According to r2SCAN on HSE06 geometries, Al on Si's site next to interstitial Na in alpha-quartz SiO2 (P3221) (charge -1, spin 1/2, about C1 symmetry, nucleus: Si with 4 O at 1.65 to 1.78 Å, with the most spin) (remark: this charge is never the stable one) has a net spin on the atom (in its Voronoi cell) of 0.544 electrons. At the HSE06 ΔSCF on r2SCAN+rVV10 geometries level, an O atom (in MoO2; bonded to Mo, and to Hf of the surface) of the adsorbed product of the step O-H* + O-MoO2Cl* → (O)2MoO2* + HCl (earlier: MoO2Cl2 binds at O-H and loses Cl as HCl) on hydroxylated monoclinic HfO2(-111), with 2.3 terminal OH and 2.3 bridging OH per nm² (coverage 0.76 per nm²) (remark: not checked against measurements; the product may have lower forms) shows a core-level O 1s binding-energy shift (relative to O bonded to Mo in gaseous MoO2Cl2) of -3.16 eV. At the HSE06 on r2SCAN geometries level, a Ga atom (bonded to 4 O; 3.90 Å from the defect) (the higher in coupling of 2 such) at an O vacancy (charge 0; the missing O was bonded to 1 In and 2 Ga; nearest metals Ga at 1.7 Å, Ga at 1.8 Å, In at 2.6 Å, In at 3.2 Å and Zn at 3.5 Å) in amorphous oxide with a metal composition of In:Ga:Zn = 2:3:1 (remark: such values missed their lab check; a learned potential made the glass) shows a quadrupole coupling C_Q of ⁷¹Ga of 13.9 MHz. According to PBE0-D3(BJ)/SMD//B3LYP-D4, Si-N bond breaking by H2O (NH₃-assisted, aqueous, Si3N4 cluster model Si(NH₂)F₂-NHSiH₃) (3 further explicit waters, etchant at 1 mol/L, an alternative to the lowest path found, associative path) (remark: this method missed its lab check; ωB97M-V's Si-N barriers are far below those from measured etch rates) has a Gibbs energy barrier at 25 °C (largest rise from the reactants or any minimum reached first) of 45.7 kJ/mol. At the HSE06 on r2SCAN geometries level, a Zn atom (bonded to 5 O; to 4 O without the defect; 2.40 Å from the defect) at interstitial H (charge -1; as a hydroxyl; nearest metals Zn at 2.4 Å, Zn at 2.4 Å, Zn at 2.4 Å, Zn at 2.4 Å and In at 2.5 Å) in a-In-Zn-O (cation ratio In:Zn = 1:2) (remark: such values missed their lab check; a learned potential made the glass; it may ionize in a larger cell; metals trap two of the electrons, and in HSE06 such forms are almost never as stable as charge +1) shows a quadrupole coupling C_Q of ⁶⁷Zn of 16.7 MHz. At the RPBE//rev-vdW-DF2 level, SiH₃Cl(ads) → SiH₂Cl(ads) + H(ads) over Cl-precovered (7.2 per nm²) Ru/Si-terminated RuSi(110) of the CsCl type (0.97 nm² cell) (remark: not checked against measurements; the layer rearranges into a higher form than its reference, and a lower one may exist) shows a reaction energy (each species adsorbed separately) of -0.16 eV. According to B3LYP-D4/C-PCM, the third transition state in the aqueous cleavage of the Zr-O bond of Zr(OSiH3)2(OH)-OSiH3 (a cluster model of a silicate of Zr) by HF with H3O⁺ (3 further explicit waters, etchant at 1 mol/L, its parts already together, a path on which the metal first binds the new group; at this point: Zr-O breaks) has a Zr-O distance (bond to the leaving group) of 3.081 Å and a magnitude of the imaginary frequency of 88 cm-1. At the transition-state theory on r2SCAN+rVV10 level, the reaction Ti-O + H2 → Ti-H + H-O of one molecule with one Ti-O bond in SrTiO₃ in non-crystalline form (at one 1.74 Å bond picked as typical, with the attacked Ti bonded to 5 O, and the leaving O to 1 Ti and 3 Sr at angles of 111°, 127° and 142° to the bond) (remark: not checked against measurements; a learned potential made the glass; other bonds change too; reducing the cations instead may be far more favourable; includes the molecule's move from another atom, where it may react more easily; the attacked bond doesn't fully break; no tunnelling or back reaction) shows a log10 of the prefactor in s⁻¹ (including the zero-point term, 25 °C) of 13.9, a log10 of the prefactor in s⁻¹ (including the zero-point term, 400 °C) of 13.2 and a log10 of the prefactor in s⁻¹ (including the zero-point term, 900 °C) of 13.0. According to r²SCAN, an Au_{Al} center in 2H-aluminum nitride (net spin 1 μB at charge -1 and 0 μB at charge -2) (remark: this method missed its lab check) has a transition level above valence band (-1/-2) of 2.31 eV and a transition level below conduction band (-1/-2) of 2.60 eV. At the r²SCAN level, the H interstitial near the SiO₂/4H-SiC(11̄00) interface (1.8 Å into the amorphous SiO2 from interface 2, bonded to 1 O at charge +1, bonded to 1 C at charge -1, Fermi level at the VBM of 4H-SiC, against H2 molecules) (remark: one site in one model; not checked against measurements) shows a formation energy (charge +1) of -0.49 eV. According to optB88-vdW//rev-vdW-DF2, the reaction CO* → C* + O* on Si/Ti-terminated C54-TiSi2(131) (axes a < b < c) (remark: the same calculation in rev-vdW-DF2 missed its lab check) has an activation barrier from the adsorbed reactant of 0.88 eV and an energy of the transition state relative to the gas-phase reactant of -0.93 eV. At the LDA level, GaN, layered hexagonal, buckling suppressed by constraint, cation-site dopants Be (8.33%) and Si (8.33%) (stress-free, one quasi-random Ga40Be4Si4N48 cell) (remark: not checked against measurements) shows a lattice constant a of 3.216 Å and a lattice constant c of 4.664 Å. According to PBEsol on rescaled r2SCAN geometries, S trapped at a vacancy of Mo in Mo2C (Pbcn) (S next to 4 Mo and 2 C, host C displaced off the lattice sites) (remark: not checked against measurements; the lowest interstitial has a host atom off its site, which may take a high barrier to reach; in the undisturbed crystal it would dissolve less, bind to vacancies more strongly and perhaps move faster) has a binding energy of interstitial S to the vacancy (positive if they attract, without zero-point energy) of 3.06 eV and a binding energy of interstitial S to the vacancy (positive if they attract, with zero-point energy from r2SCAN) of 3.08 eV. According to HSE06 ΔSCF, an Al atom (bonded to 1 H at 1.69 Å and 4 O at 1.80 to 1.88 Å; bonded to the added H; 1.7 Å into the amorphous Al2O3 from the interface at the Ga face (0001) of Al0.25Ga0.75N) at interstitial H (charge -1; 0.3 Å into the amorphous Al2O3 from the interface at the Ga face (0001) of Al0.25Ga0.75N) in a stack of Al₂O₃-on-Al₀.₂₅Ga₀.₇₅N heterostructure with (0001) substrate orientation (remark: atoms' shifts narrowly missed their lab check; one small model of the interface; the glass has partly ordered; the frozen core made Al's shifts 12% off in test molecules; includes this model's interface dipole) has a core-level Al 2p binding-energy shift (relative to the mean line inside the Al0.25Ga0.75N without the defect) of 0.05 eV. According to GGA-PBEsol, a Cuᵢ center in α-alumina (R3̄c) (charge +2, 1 unpaired electron) has a distance from Cu to O (the 2 nearest O) of 1.94 Å, a distance from Cu to O (the 3rd to 4th nearest O) of 1.96 Å, a distance from Cu to O (the 5th to 6th nearest O) of 2.07 Å and a distance from Cu to Al (the 2 nearest Al) of 2.24 Å. At the r²SCAN level, substitutional nitrogen (N_O) with additional fluorine near the a-HfO₂/a-In₂O₃ heterointerface (2.3 Å into the amorphous In2O3 from interface 1) (remark: one site in one model; a metastable level in HSE06; the glass itself may hold the carrier; includes a wider rearrangement of the stack; an unsure charge correction; its depth differs with its charge; the same calculation in HSE06 missed its lab check) shows a transition level above valence band of amorphous In2O3 (+6/+5) of 0.71 eV. According to r²SCAN, Cd diffusion by exchange with a vacancy in RuTi (Pm3̄m) (on Ru's site, paired with a vacancy of Ru, rich limits set by the pure elements or spontaneous vacancies, ignoring other compounds) (remark: this method missed its lab check; an upper bound; diffusion in real samples may be far faster) has an activation energy of diffusion with equilibrium vacancies (Ru-rich) of 6.92 eV and an activation energy of diffusion with equilibrium vacancies (Ti-rich) of 5.22 eV. According to r²SCAN, a Sr_{Si} center in diamond cubic silicon (charge +1, 1 unpaired electron, Sr relaxed off the site) (remark: rough, as its spin state depends on the k-points; rough, as an atom is too loosely held to be harmonic) has an on-site force constant of Sr (softest direction) of 2.4 eV/Å², an on-site force constant of Sr (intermediate direction) of 5.0 eV/Å² and an on-site force constant of Sr (stiffest direction) of 8.5 eV/Å². At the r2SCAN on r2SCAN+rVV10 geometries level, a surface O atom (bonded to 2 Ru, and to Si of the adsorbate; 0.6 Å above the adsorbate-free surface's top heavy atom) beside reacted SiMeCl3 (split into CH3ClSi (on O and Ru) and 2 × Cl (on Ru)) on Ru(0001) slab with an ordered (2×2) overlayer of O adatoms in threefold hcp positions (¼ monolayer) (coverage 0.99 per nm²) (remark: other products may be lower) shows a Bader charge of O (ground state) of -1.31 e and a Bader charge of O (with the core hole, counting its charge) of -0.87 e. At the r2SCAN ΔSCF on r2SCAN+rVV10 geometries level, an I atom (in H2ISi; bonded to Si, and to Ti of the surface) of the adsorbed product of the step SiH2I2 → SiH2I* + I* on clean (100)-oriented TiN surface (coverage 0.86 per nm²) (remark: not checked against measurements; the program warned about the relaxation's electronic state; the product may have lower forms) shows a core-level I 3d5/2 binding-energy shift (relative to I bonded to Si in gaseous SiH2I2, after adding the adsorbate-free surface's work function) of -3.68 eV, an initial-state part of the I 3d5/2 shift (relative to I bonded to Si in gaseous SiH2I2, after adding the adsorbate-free surface's work function) of -1.48 eV and a final-state (screening) part of the I 3d5/2 shift (relative to I bonded to Si in gaseous SiH2I2, after adding the adsorbate-free surface's work function) of -2.20 eV. At the r²SCAN level, a Mg_{In}-N_{O} pair in c-indium oxide (charge +2, C1 symmetry, atom: the defect's Mg, with 5 O and 1 N as neighbours) shows a single-atom (Einstein) wavenumber (stiffest axis, with all other atoms held) of 410 cm-1, a single-atom (Einstein) wavenumber (middle axis, with all other atoms held) of 338 cm-1 and a single-atom (Einstein) wavenumber (softest axis, with all other atoms held) of 330 cm-1. At the HSE level, an Al_{Si}-N_{O} pair in zircon-type hafnium silicate (charge +1, spin 1/2, about C1 symmetry, nucleus: N with 1 O at 1.43 Å, 1 Al at 1.94 Å and 1 Hf at 2.15 Å, part of the defect and with the most spin) (remark: this charge is never the stable one) shows a net p spin on the atom (in its PAW sphere) of 0.565 electrons. According to r2SCAN on HSE06 geometries, Al on Hf's site next to Ta on Hf's site in HfZrO4 (Pc) (polar orthorhombic phase, Hf and Zr in alternate (001) planes, charge -1, spin 1/2, about C1 symmetry, nucleus: Zr with 7 O at 2.02 to 2.31 Å, 3.43 Å from the atom with the most spin) (remark: hardly checked against measurements for such a metal; the isotropic part lacks core polarization; in a test radical the isotropic part was over 25% off the all-electron value) has an axial ⁹¹Zr hyperfine coupling b (A∥ = a + 2b) of -0.67 MHz. According to DD-PBE0 on HSE06 geometries, a Cl_{O}-Si_{Zr} pair in baddeleyite (zirconia) (charge 0, spin 1/2, on the O site with 3 Zr at a mean 2.09 Å, about C1 symmetry, nucleus: Si with 5 O at 1.72 to 1.86 Å and 1 Cl at 2.35 Å, part of the defect, 4.67 Å from the atom with the most spin) (remark: this charge is never the stable one) has a net spin on the atom (in its Voronoi cell) of 0.000 electrons. At the HSE level, an In vacancy near the interface of Al₂O₃ on an In-terminated InP(001) surface (9.4 Å into the InP from interface 2, the lower cation-terminated (001) face of InP against Al2O3, at a site bonded to 4 P) (remark: one site in one model; the defect moves or rebonds away from this site) shows a net spin moment (charge state +1) of 0.00 μB and a shortest distance across the vacancy, P-P (charge state +1) of 2.26 Å. According to rev-vdW-DF2, CH₃CH₂OH on acac-precovered Rh(111) (1.9 acac/nm²) (1.57 nm² cell, acac: acetylacetonate) has a net Bader charge on the adsorbate of 0.11 e, a work function change on adsorption of -0.20 eV and a highest harmonic wavenumber of the adsorbate of 3081 cm-1. At the rev-vdW-DF2//r2SCAN+rVV10 level, the reaction O-H* + O-Zr(NMe2)3* → (O)2Zr(NMe2)2* + HNMe2 (later ligand exchange; following O-H* + Zr(NMe2)4 → O-Zr(NMe2)3* + HNMe2; the grafted Zr is bonded to two O and one OH of the surface) on a-Ta₂O₅ with 4.7 OH/nm² (1.27 nm² cell) (remark: r2SCAN+rVV10 missed its lab check on barriers; one patch of a glass that a learned potential made; the proton has already passed before the step; the saddle may be that of another motion; the starting fragment isn't quite the equation's) shows an activation barrier (from the start of the path) of 0.52 eV, a reverse barrier (from the adsorbed products) of 0.15 eV and an overall barrier (largest rise from any state to a later one, desorption included) of 0.99 eV. According to r²SCAN, an O atom (bonded to 3 In and 1 Zn; 3.92 Å from the defect) at interstitial H (charge +1; as a hydroxyl; nearest metals Zn at 2.4 Å, In at 2.6 Å, In at 2.7 Å, In at 2.7 Å and Zn at 3.0 Å) in amorphous In-Zn oxide (In:Zn = 2:1) (remark: not checked against measurements; a learned potential made the glass; includes a lasting rearrangement of the glass; without the cell's charged background, about 0.2 eV higher per unit of positive charge; with the core hole its sign may differ) has an initial-state O 1s binding-energy shift (relative to its element's mean in the defect-free film) of 0.42 eV and an initial-state O 1s binding-energy shift (relative to the same atom without the defect) of 0.17 eV. According to ωB97M-V//ωB97X-D3(BJ), the gas-phase dissociative ionization e⁻ + Fe(C2Me2)(CO)4 → Fe(C2Me2)(CO)3 + CO⁺ + 2 e⁻ (C2Me2: 2-butyne) (remark: not checked against measurements) has a thermochemical threshold energy at 0 K of 14.84 eV. According to r2SCAN+rVV10, the band of the symmetric N-H stretch of weakly hydrogen-bonded NH2 bonded to Si (5 modes per cell) at the reacting site before the step Ru(dmbd)(CO)3 → Ru(dmbd)(CO)2* + CO (dmbd = 2,3-dimethylbutadiene) on (0001)-oriented β-Si₃N₄ with 6.0 NH₂ and 6.0 NH surface species per nm² (1.5 nm² cell) (remark: not checked against measurements) has an infrared intensity (per cell, field normal to the surface) of 0.0 km/mol. According to RPBE, silicon carbide (F4̄3m) (in compression along [111], other stresses relaxed) has a true compressive stress (at 0.8% compressive strain) of 4.15 GPa, a true compressive stress (at 2% compressive strain) of 10.6 GPa, a true compressive stress (at 4% compressive strain) of 21.9 GPa, a true compressive stress (at 6% compressive strain) of 33.7 GPa, a true compressive stress (at 8% compressive strain) of 45.9 GPa and a true compressive stress (at 10% compressive strain) of 58.4 GPa. At the HSE06 on r2SCAN geometries level, P vacancy at the In-type core of the pure-edge Lomer dislocation in indium phosphide (F4̄3m) (Burgers vector 1/2⟨110⟩, line along ⟨110⟩, glide plane (001), core structure: 5/7 ring, one defect per 16.7 Å of line) (remark: the same calculation in r2SCAN missed its lab check in Si; includes the potential of a charged line, which depends on the cell; the crystal between the cell's cores is strongly sheared) shows a binding energy to the dislocation (positive if they attract, Fermi level 0.59 eV above the valence band) of 2.05 eV and a binding energy to the dislocation (positive if they attract, Fermi level 0.91 eV above the valence band) of 2.05 eV.